First-principles data

crystal & symmetry & case & functional & remark & result & experiment \\
\hline
trigonal Co$_7$Ge$_3$Si & P3m1, trigonal & $\mathrm{Fe_{Co}}$ (next to 6 Co, 2 Ge and 3 Si), substituted fraction x = 1/21 & MACE-MPA-0 (machine-learned potential) & - & substitution energy 0.19 eV & - \\
tetragonal Zn$_2$NiFe & P4/mmm, tetragonal & - & DFT-LDA & - & density of states within about 0.2 eV of the Fermi level 0.541 states/eV per atom; mean Fermi velocity 4.185 10⁵ m/s; spin polarisation near the Fermi level -41.42 %; largest spin moment on one atom 2.395 μB & - \\
wurtzite-derived Mg2SbN3 & Cmc21 & (100) surface, 15.4 Å film & GGA-PBEsol & - & electron affinity 3.46 eV & - \\
tetragonal Al$_4$RhIr$_3$(100) slab & I4/mmm, tetragonal & 6.3 Å thick layer & r²SCAN & - & mean distance to the nearest neighbour 2.550 Å; distance between the film's outermost nuclei 4.391 Å; shortest distance between two atoms 2.511 Å & - \\
tetragonal Zn$_2$Ir$_2$LaB & P4/mmm, tetragonal & - & r²SCAN & - & lattice constant a 4.146 Å; lattice constant c 5.735 Å & - \\
Ag5Sn & - & (010) film, about 9 Å thick ({110} on the underlying cubic axes), with Au for the outermost Ag & HISS & - & work function 4.52 eV & - \\
SrAu4In & F-43m & K substituting for Sr, 25% K & BEEF-vdW & doubtful: the k-mesh, or the interpolation on it, may be too coarse & reflectance at 589 nm 64.25 %; refractive index at 589 nm 1.654; extinction coefficient at 589 nm 3.385 & - \\
pyrochlore lanthanum stannate & - & $\mathrm{Si_{Sn}}$, substituted fraction x = 1/8 & GGA-PBEsol & - & substitution energy -1.85 eV & - \\
Cs2TcBr6 & Fm-3m & (111) surface, 12.1 Å film & DFT-LDA & doubtful: it includes the strain energy of another functional's geometry & surface energy 0.14 J/m² & - \\
tetragonal PbCs$_2$GeBr$_6$ & I4/mmm, tetragonal & $\mathrm{Cl_{Br}}$, substituted fraction x = 1/18 & HSE & - & calculated widest gap near the Fermi level 1.767 eV; calculated gap between filled and empty levels 1.767 eV & - \\
hexagonal PdSrAs & P6$_3$/mmc, hexagonal & $\mathrm{Cd_{Pd}}$, substituted fraction x = 1/8 & r²SCAN & - & lattice constant a 4.327 Å; lattice constant c 8.904 Å; mean distance from the doped site to its 3 nearest neighbours 2.572 Å; change in volume per atom 1.371 % & - \\
VO2 & Pbca & - & BEEF-vdW & doubtful: it includes the strain energy of another functional's geometry & energy of formation -2.35 eV per atom & VO2 (monoclinic, P21/c): formation enthalpy -713.8 kJ/mol (298 K) \\
Cr2C & R-3m & (11-20) surface, 4.1 Å film & GGA-PBEsol & - & density of states within about 0.2 eV of the Fermi level 1.343 states/eV per atom & - \\
La2MnRh3Sb4 & P-4m2 & - & GGA-PBEsol & - & density of states within about 0.4 eV of the Fermi level 0.578 states/eV per atom; spin polarisation near the Fermi level -4.01 %; largest spin moment on one atom 3.419 μB & - \\
VO & R-3m & (11-20) surface, 5.3 Å film & PBEsol+DMFT & - & calculated band gap 0.00 eV & - \\
Y2RhAl4Ge2 & I4/mmm & - & GGA-PBEsol & - & lowest optical phonon at the zone centre (negative if imaginary) 86.48 cm⁻¹ & - \\
hexagonal GaYO$_3$ & P6$_3$cm, hexagonal & $\mathrm{Se_{O}}$ (site 3 of 4), substituted fraction x = 1/18 & RS-DDH & - & calculated widest gap near the Fermi level 4.312 eV; calculated gap between filled and empty levels 4.312 eV & - \\
Nb3VW3 & Cm & - & mBEEF & - & density of states within about 0.4 eV of the Fermi level 0.826 states/eV per atom & - \\
cubic Pd$_2$P & Fm$\bar{3}$m, cubic & - & r2SCAN+SOC & - & density of states within about 0.4 eV of the Fermi level 0.643 states/eV per atom & - \\
Ag3In5Sn & Cm & neutral Ag-on-In antisite (site 3 of 5), 27-atom cell & DFT-LDA & - & density of states within about 0.4 eV of the Fermi level 0.398 states/eV per atom & - \\
tetragonal SnV$_7$ & I4/mmm, tetragonal & $\mathrm{Cr_{V}}$ (8-fold site), substituted fraction x = 1/28 & GGA-PBEsol & - & density of states within about 0.4 eV of the Fermi level 1.186 states/eV per atom & - \\
rhombohedral Co$_3$Mn$_3$Si$_2$(11$\bar{2}$0) slab & R3m, rhombohedral & 3.9 Å thick layer & r²SCAN & - & surface energy 1.78 J/m² & - \\
orthorhombic VTaB$_3$ & Cmcm, orthorhombic & neutral $\mathrm{B_{V}}$, pure-element reservoirs, 50-atom supercell & r2SCAN+SOC & doubtful: it includes the strain energy of another functional's geometry & defect formation energy 4.90 eV & - \\
orthorhombic BeGeN$_2$(010) slab & Pna2$_1$, orthorhombic & 11.8 Å thick layer & vdW-DF2 & - & ionization potential 6.47 eV & - \\